amorphous HfO2 with 6.7×10¹⁴ OH/cm², reaction C6H5FN* + H* → FC6H4NH2 at a full inhibitor layer of FC6H4NH2 (bound by FC6H4NH2 + OH* → C6H5NF* + H2O; 3.3 per nm²), 1.19 nm² surface unit cell; transition-state theory on r2SCAN+rVV10 (remark: this method missed its lab check on layers' densities and losses; one patch of a glass that a learned potential made; with estimated vibrations); log10 of the net rate per site in s⁻¹, ignoring competing reactions (150 °C): -0.4; log10 of the net rate per site in s⁻¹, ignoring competing reactions (250 °C): 2.9; log10 of the net rate per site in s⁻¹, ignoring competing reactions (350 °C): 4.7; log10 of the net rate per site in s⁻¹, ignoring competing reactions (450 °C): 5.9
bare Pt(111) surface, reaction Ru(tmm)(CO)3 → Ru(tmm)(CO)2* + CO* (Ru(tmm)(CO)3 = tricarbonyl(trimethylenemethane)ruthenium) at a full inhibitor layer of 3-hexyne (bound by hexyne → C6H9* + ½ H2; 3.0 per nm²), 1.67 nm² surface unit cell, gas-phase pressure of 10 Pa; transition-state theory on optB88-vdW//r2SCAN+rVV10 (remark: not checked against measurements; a higher saddle may lie on the way; a surface atom is drawn up, over an unknown barrier; an unconfirmed saddle; the inhibitors move aside, over an unknown barrier; the product can fall back, so it assumes a further step that takes 1 s; with estimated vibrations); log10 of the net rate per site in s⁻¹, ignoring competing reactions (150 °C): -27.2; log10 of the net rate per site in s⁻¹, ignoring competing reactions (250 °C): -24.6; log10 of the net rate per site in s⁻¹, ignoring competing reactions (350 °C): -22.8
clean TiC(100), reaction [C4H9S]* + Ru(EtCp)2 → EtCp* + [C4H9S]Ru(EtCp) (Ru(EtCp)2 = bis(ethylcyclopentadienyl)ruthenium) at a full inhibitor layer of butanethiol (bound by BuSH → C4H9S* + H*; 2.5 per nm²), 1.21 nm² surface unit cell, gas-phase pressure of 10 Pa; transition-state theory on optB88-vdW//r2SCAN+rVV10 (remark: not checked against measurements; from a constrained structure, not a true saddle; the separated products may be too high; with estimated vibrations); log10 of the net rate per site in s⁻¹, ignoring competing reactions (150 °C): -26.0; log10 of the net rate per site in s⁻¹, ignoring competing reactions (250 °C): -21.0; log10 of the net rate per site in s⁻¹, ignoring competing reactions (350 °C): -17.8
amorphous Si2N2O with 1.7 NH2, 3.4 OH and 3.4 NH per nm², reaction N-H* + Ru(dmbd)(CO)3 → N-Ru(CO)3(dmbd·H)* (Ru(dmbd)(CO)3 = tricarbonyl(2,3-dimethylbutadiene)ruthenium), 1.18 nm² cell, gas at 10 Pa; transition-state theory on optB88-vdW//r2SCAN+rVV10 (remark: r2SCAN+rVV10 missed its lab check on sticking probabilities; a lower path may exist; its edge-sharing tetrahedra may be unusually reactive; one patch of a glass that a learned potential made; the product can fall back, so it assumes a further step that takes 1 s; the slab has a lower form; with estimated vibrations); log10 of the net rate per site in s⁻¹, ignoring competing reactions (150 °C): -20.4; log10 of the net rate per site in s⁻¹, ignoring competing reactions (250 °C): -19.3; log10 of the net rate per site in s⁻¹, ignoring competing reactions (350 °C): -18.5; log10 of the net rate per site in s⁻¹, ignoring competing reactions (450 °C): -18.0
bare Rh(111), reaction [C4H9S]* + MoCl5 → Cl* + [C4H9S]MoCl4 at a full inhibitor layer of butanethiol (bound by BuSH → C4H9S* + ½ H2; 7.0 per nm²), less one molecule per cell,, 0.99 nm² cell, gas at 10 Pa; transition-state theory on r2SCAN+rVV10 (remark: not checked against measurements; a higher saddle may lie on the way; a lower path may exist; each molecule is taken to wait as the bound ion; from a constrained structure, not a true saddle; r2SCAN+rVV10's magnetism here may be an artefact; the adsorbed precursor is ionized, so this holds only at about one per cell; the reference layer relaxed to a lower form; the true top may be higher; with estimated vibrations); log10 of the net rate per site in s⁻¹, ignoring competing reactions (250 °C): -22.1; log10 of the net rate per site in s⁻¹, ignoring competing reactions (400 °C): -17.4; log10 of the net rate per site in s⁻¹, ignoring competing reactions (550 °C): -14.5
Si(100)-(2×1), with one Cl on each dimer atom, reaction Cl* + HfCp(NMe2)3 → NMe2* + Hf(C5H5)Cl(NMe2)2 (HfCp(NMe2)3 = (cyclopentadienyl)tris(dimethylamido)hafnium), 1.18 nm² cell, gas at 10 Pa; transition-state theory on r2SCAN+rVV10 (remark: this method missed its lab check on sticking probabilities; a lower path may exist; an electron probably moves on adsorption); log10 of the net rate per site in s⁻¹, ignoring competing reactions (150 °C): -13.4; log10 of the net rate per site in s⁻¹, ignoring competing reactions (250 °C): -11.6; log10 of the net rate per site in s⁻¹, ignoring competing reactions (350 °C): -10.4; log10 of the net rate per site in s⁻¹, ignoring competing reactions (450 °C): -9.7
bare Cu(111), reaction TiI4 → TiI3* + I* at a full inhibitor layer of aniline (bound by aniline → C6H6N* + ½ H2; 5.4 per nm²), 1.48 nm² cell, gas at 10 Pa; transition-state theory on optB88-vdW//r2SCAN+rVV10 (remark: not checked against measurements; from a constrained structure, not a true saddle; its electronic state is in doubt; the final products' energy is unknown; with estimated vibrations); log10 of the net rate per site in s⁻¹, ignoring competing reactions (250 °C): -36.3; log10 of the net rate per site in s⁻¹, ignoring competing reactions (400 °C): -28.4; log10 of the net rate per site in s⁻¹, ignoring competing reactions (550 °C): -23.3
model native oxide of W: a-WO3, 4.1 OH nm⁻², reaction MoO2(acac)2 → MoO2(acac)* + acac* (MoO2(acac)2 = bis(acetylacetonato)dioxomolybdenum), 1.46 nm² surface unit cell, gas-phase pressure of 10 Pa; transition-state theory on HSE06-D3(BJ)//r2SCAN+rVV10 (remark: r2SCAN+rVV10 missed its lab check on sticking probabilities; a higher saddle may lie on the way; an approximate top, which may be no true saddle; one patch of a glass that a learned potential made; the product can fall back, so it assumes a further step that takes 1 s; with estimated vibrations); log10 of the net rate per site in s⁻¹, ignoring competing reactions (150 °C): 1.7; log10 of the net rate per site in s⁻¹, ignoring competing reactions (250 °C): -1.0; log10 of the net rate per site in s⁻¹, ignoring competing reactions (350 °C): -3.7; log10 of the net rate per site in s⁻¹, ignoring competing reactions (450 °C): -5.6
hydroxylated wz-ZnO(0001) slab with a bridging OH surface density of 5.6 nm⁻², reaction O-H* + Hf(NMe2)4 → O-Hf(NMe2)3* + HNMe2 (Hf(NMe2)4 = tetrakis(dimethylamido)hafnium) at a full inhibitor layer of (dimethylamino)trimethylsilane (bound by SiMe3(NMe2) + H* → SiC3H9* + C2H7N; 2.8 per nm²), 1.44 nm² surface unit cell, gas-phase pressure of 10 Pa; transition-state theory on rev-vdW-DF2//r2SCAN+rVV10 (remark: not checked against measurements; the polar slab has an unscreened field; with estimated vibrations); log10 of the net rate per site in s⁻¹, ignoring competing reactions (150 °C): -41.8; log10 of the net rate per site in s⁻¹, ignoring competing reactions (250 °C): -35.2; log10 of the net rate per site in s⁻¹, ignoring competing reactions (350 °C): -30.8
bare β-Mo2N(001), reaction Hf(NMe2)4 → C8H23HfN4* + H* (by C-H scission, on the surface's metal atoms; Hf(NMe2)4 = tetrakis(dimethylamido)hafnium), 1.44 nm² surface unit cell, gas-phase pressure of 10 Pa; transition-state theory on rev-vdW-DF2//r2SCAN+rVV10 (remark: this method missed its lab check on sticking probabilities; assumes that the H is carried off; its electronic state is in doubt; r2SCAN+rVV10's magnetism here may be an artefact; the slab has a lower form); log10 of the net rate per site in s⁻¹, ignoring competing reactions (150 °C): 4.1; log10 of the net rate per site in s⁻¹, ignoring competing reactions (250 °C): 4.1; log10 of the net rate per site in s⁻¹, ignoring competing reactions (350 °C): 4.0; log10 of the net rate per site in s⁻¹, ignoring competing reactions (450 °C): 4.0
bare Ru(10-10), reaction MoCl5 → MoCl4* + Cl*, 0.92 nm² cell, gas at 10 Pa; transition-state theory on optB88-vdW//r2SCAN+rVV10 (remark: r2SCAN+rVV10 missed its lab check on sticking probabilities; its electronic state is in doubt; r2SCAN+rVV10's magnetism here may be an artefact); log10 of the net rate per site in s⁻¹, ignoring competing reactions (150 °C): 4.2; log10 of the net rate per site in s⁻¹, ignoring competing reactions (250 °C): 4.1; log10 of the net rate per site in s⁻¹, ignoring competing reactions (350 °C): 4.0; log10 of the net rate per site in s⁻¹, ignoring competing reactions (450 °C): 3.9
amorphous SiO2 with 4.1×10¹⁴ OH/cm², reaction O-H* + CCTBA → O-Co2(CO)6(C6H10·H)* (CCTBA = dicobalt hexacarbonyl tert-butylacetylene) at a full inhibitor layer of (dimethylamino)trimethylsilane (bound by SiMe3(NMe2) + H* → SiC3H9* + C2H7N; 2.8 per nm²), 1.45 nm² surface unit cell, gas-phase pressure of 10 Pa; transition-state theory on HSE06-D3(BJ)//r2SCAN+rVV10 (remark: not checked against measurements; a structure isn't fully relaxed; from a constrained structure, not a true saddle; one patch of a glass that a learned potential made; other bonds change too; the final products' energy is unknown; the slab has a lower form; with estimated vibrations); log10 of the net rate per site in s⁻¹, ignoring competing reactions (150 °C): -44.3; log10 of the net rate per site in s⁻¹, ignoring competing reactions (250 °C): -36.5; log10 of the net rate per site in s⁻¹, ignoring competing reactions (350 °C): -31.1
clean TiN(100), reaction MoCl5 → MoCl4* + Cl* at a full inhibitor layer of 1,3-diisopropylimidazol-2-ylidene (bound by IiPr → C9H15N2* + ½ H2; 1.7 per nm²), less one molecule per cell,, 1.78 nm² surface unit cell, gas-phase pressure of 10 Pa; transition-state theory on r2SCAN+rVV10 (remark: not checked against measurements; its electronic state is in doubt; the product can fall back, so it assumes a further step that takes 1 s; with estimated vibrations); log10 of the net rate per site in s⁻¹, ignoring competing reactions (250 °C): 0.8; log10 of the net rate per site in s⁻¹, ignoring competing reactions (400 °C): 0.7; log10 of the net rate per site in s⁻¹, ignoring competing reactions (550 °C): 0.7
amorphous Si3N4 with 4.3 F and 4.3 NH per nm², reaction N-H* + Ru(PhEt)(Et-chd) → N-Ru(Et-chd)(PhEt·H)* (Ru(PhEt)(Et-chd) = (1-ethyl-1,4-cyclohexadiene)(ethylbenzene)ruthenium), 1.16 nm² cell, gas at 10 Pa; transition-state theory on optB88-vdW//r2SCAN+rVV10 (remark: r2SCAN+rVV10 missed its lab check on sticking probabilities; a higher saddle may lie on the way; a lower path may exist; crowded by its periodic images; its edge-sharing tetrahedra may be unusually reactive; one patch of a glass that a learned potential made; the product can fall back, so it assumes a further step that takes 1 s; the slab has a lower form; with estimated vibrations); log10 of the net rate per site in s⁻¹, ignoring competing reactions (150 °C): -13.2; log10 of the net rate per site in s⁻¹, ignoring competing reactions (250 °C): -13.5; log10 of the net rate per site in s⁻¹, ignoring competing reactions (350 °C): -13.8; log10 of the net rate per site in s⁻¹, ignoring competing reactions (450 °C): -14.1
amorphous Ta2O5 with 4.7 OH per nm², carrying the product of O-H* + Ru(acac)2(CO)2 → O-Ru(acac)(CO)2* + Hacac, reaction Ru(acac)(CO)2* + H2 → RuH(CO)2* + Hacac, 1.27 nm² surface unit cell, gas-phase pressure of 10 Pa; transition-state theory on ωB97M-V//r2SCAN+rVV10 (remark: not checked against measurements; a lower path may exist; one patch of a glass that a learned potential made; the precursor's own reaction is doubtful; the reference surface relaxed to a lower form; the slab has a lower form); log10 of the net rate per site in s⁻¹, ignoring competing reactions (150 °C): -16.1; log10 of the net rate per site in s⁻¹, ignoring competing reactions (250 °C): -12.4; log10 of the net rate per site in s⁻¹, ignoring competing reactions (350 °C): -9.9; log10 of the net rate per site in s⁻¹, ignoring competing reactions (450 °C): -8.1
amorphous Al2O3 with 7.2×10¹⁴ OH/cm², reaction O-H* + MoO2Cl2 → O-MoO2Cl* + HCl at a full inhibitor layer of octylphosphonic acid (bound by OctPO3H2 → OctPO3H2*; 4.5 per nm²), 1.11 nm² surface unit cell, gas-phase pressure of 10 Pa; transition-state theory on r2SCAN+rVV10 (remark: not checked against measurements; an unconfirmed saddle; one patch of a glass that a learned potential made; the reference layer relaxed to a lower form; the slab has a lower form; with estimated vibrations); log10 of the net rate per site in s⁻¹, ignoring competing reactions (250 °C): -19.2; log10 of the net rate per site in s⁻¹, ignoring competing reactions (400 °C): -14.7; log10 of the net rate per site in s⁻¹, ignoring competing reactions (550 °C): -11.9
clean C54-TiSi2(001) surface, reaction C6H6N* + H2O → aniline + OH* at a full inhibitor layer of aniline (bound by aniline → C6H6N* + H*; 4.5 per nm²), 1.57 nm² surface unit cell, gas-phase pressure of 10 Pa; transition-state theory on optB88-vdW//r2SCAN+rVV10 (remark: r2SCAN+rVV10 missed its lab check on layers' densities and losses; a higher saddle may lie on the way; a lower path may exist; the loss may only thin the layer; the saddle may be that of another motion; the slab has a lower form); log10 of the net rate per site in s⁻¹, ignoring competing reactions (150 °C): -5.6; log10 of the net rate per site in s⁻¹, ignoring competing reactions (250 °C): -3.4; log10 of the net rate per site in s⁻¹, ignoring competing reactions (350 °C): -1.9; log10 of the net rate per site in s⁻¹, ignoring competing reactions (450 °C): -0.9
bare W(110), reaction Al(iBu)3 → C12H26Al* + H* (by C-H scission; Al(iBu)3 = triisobutylaluminium) at a full inhibitor layer of butanethiol (bound by BuSH → C4H9S* + ½ H2; 6.1 per nm²), less one molecule per cell,, 1.48 nm² cell, gas at 10 Pa; transition-state theory on rev-vdW-DF2//r2SCAN+rVV10 (remark: not checked against measurements; an unconfirmed saddle; assumes that the H is carried off; the reference layer relaxed to a lower form; with estimated vibrations); log10 of the net rate per site in s⁻¹, ignoring competing reactions (150 °C): -10.1; log10 of the net rate per site in s⁻¹, ignoring competing reactions (250 °C): -8.9; log10 of the net rate per site in s⁻¹, ignoring competing reactions (350 °C): -8.1
Si0.5Ge0.5(100)-(2×1) with the dangling bond of each dimer atom saturated by one Cl, reaction Cl* + PH2(tBu) → H* + PH(tBu)Cl (PH2(tBu) = (tert-butyl)phosphine), 1.22 nm² surface unit cell, gas-phase pressure of 10 Pa; transition-state theory on optB88-vdW//r2SCAN+rVV10 (remark: r2SCAN+rVV10 missed its lab check on sticking probabilities; a lower path may exist; a lower, reacted state exists; one random arrangement of the alloy; with estimated vibrations); log10 of the net rate per site in s⁻¹, ignoring competing reactions (150 °C): -19.1; log10 of the net rate per site in s⁻¹, ignoring competing reactions (250 °C): -15.4; log10 of the net rate per site in s⁻¹, ignoring competing reactions (350 °C): -12.9; log10 of the net rate per site in s⁻¹, ignoring competing reactions (450 °C): -11.1
bare Co(0001), reaction Hf(OiPr)4 → C12H27HfO4* + H* (by C-H scission; Hf(OiPr)4 = tetraisopropoxohafnium), 1.47 nm² cell, gas at 10 Pa; transition-state theory on r2SCAN+rVV10 (remark: this method missed its lab check on sticking probabilities; assumes that the H is carried off; with estimated vibrations); log10 of the net rate per site in s⁻¹, ignoring competing reactions (150 °C): 3.4; log10 of the net rate per site in s⁻¹, ignoring competing reactions (250 °C): 4.0; log10 of the net rate per site in s⁻¹, ignoring competing reactions (350 °C): 4.0; log10 of the net rate per site in s⁻¹, ignoring competing reactions (450 °C): 4.0
bare Mo(110) surface, reaction [C4H9O3P]H* + MoF6 → [C4H9O3P]MoF5* + HF at a full inhibitor layer of butylphosphonic acid (bound by BuPO3H2 → PC4H10O3* + ½ H2; 5.9 per nm²), less one molecule per cell,, 1.54 nm² surface unit cell, gas-phase pressure of 10 Pa; transition-state theory on r2SCAN+rVV10 (remark: not checked against measurements; each molecule is taken to wait as the bound ion; from a constrained structure, not a true saddle; the adsorbed precursor is ionized, so this holds only at about one per cell; the reference layer relaxed to a lower form; the top may be a constrained point on the way into the layer; with estimated vibrations); log10 of the net rate per site in s⁻¹, ignoring competing reactions (250 °C): 1.3; log10 of the net rate per site in s⁻¹, ignoring competing reactions (400 °C): 3.6; log10 of the net rate per site in s⁻¹, ignoring competing reactions (550 °C): 4.1
bare cubic TaN(100), distorted, reaction Ru(EtCp)(dmpd) → Ru(EtCp)* + dmpd* (Ru(EtCp)(dmpd) = (2,4-dimethylpentadienyl)(ethylcyclopentadienyl)ruthenium), 1.54 nm² cell, gas at 10 Pa; transition-state theory on rev-vdW-DF2//r2SCAN+rVV10 (remark: this method missed its lab check on sticking probabilities; a higher saddle may lie on the way; a structure isn't fully relaxed; an unconfirmed saddle; crowded by its periodic images; its electronic state is in doubt; the adsorbed molecule has a nearly broken bond; the ideal slab's distortion is peculiar to this cell; with estimated vibrations); log10 of the net rate per site in s⁻¹, ignoring competing reactions (150 °C): -6.9; log10 of the net rate per site in s⁻¹, ignoring competing reactions (250 °C): -3.0; log10 of the net rate per site in s⁻¹, ignoring competing reactions (350 °C): -0.4; log10 of the net rate per site in s⁻¹, ignoring competing reactions (450 °C): 1.5
p(2×2) asymmetric-dimer structure of clean Ge(100), reaction Si3H8 → SiH2(SiH3)* + SiH3*, 1.28 nm² surface unit cell, gas-phase pressure of 10 Pa; transition-state theory on HSE06-D3(BJ)//r2SCAN+rVV10 (remark: r2SCAN+rVV10 missed its lab check on sticking probabilities; a lower path may exist; with estimated vibrations); log10 of the net rate per site in s⁻¹, ignoring competing reactions (150 °C): -1.6; log10 of the net rate per site in s⁻¹, ignoring competing reactions (250 °C): -1.5; log10 of the net rate per site in s⁻¹, ignoring competing reactions (350 °C): -1.4; log10 of the net rate per site in s⁻¹, ignoring competing reactions (450 °C): -1.3
clean (111) face of CoSi2 exposing a Si-Co-Si triple layer, reaction Hf(NMe2)4 → C8H23HfN4* + H* (by C-H scission; Hf(NMe2)4 = tetrakis(dimethylamido)hafnium) at a full inhibitor layer of aniline (bound by aniline → C6H6N* + H*; 3.6 per nm²), less one molecule per cell,, 1.10 nm² surface unit cell, gas-phase pressure of 10 Pa; transition-state theory on r2SCAN+rVV10 (remark: not checked against measurements; an unconfirmed saddle; assumes that the H is carried off; with estimated vibrations); log10 of the net rate per site in s⁻¹, ignoring competing reactions (150 °C): -7.4; log10 of the net rate per site in s⁻¹, ignoring competing reactions (250 °C): -7.6; log10 of the net rate per site in s⁻¹, ignoring competing reactions (350 °C): -7.8
OH-terminated a-MoO3 (4.1 OH/nm²) as a model for molybdenum native oxide, reaction Ru(EtCp)2 → C14H17Ru* + H* (by C-H scission, and then H2O leaves to the gas; Ru(EtCp)2 = bis(ethylcyclopentadienyl)ruthenium) at a full inhibitor layer of (dimethylamino)trimethylsilane (bound by SiMe3(NMe2) + H* → SiC3H9* + C2H7N; 2.7 per nm²), 1.46 nm² surface unit cell, gas-phase pressure of 10 Pa; transition-state theory on r2SCAN+rVV10 (remark: not checked against measurements; from a constrained structure, not a true saddle; one patch of a glass that a learned potential made; with estimated vibrations); log10 of the net rate per site in s⁻¹, ignoring competing reactions (150 °C): -12.4; log10 of the net rate per site in s⁻¹, ignoring competing reactions (250 °C): -10.2; log10 of the net rate per site in s⁻¹, ignoring competing reactions (350 °C): -8.7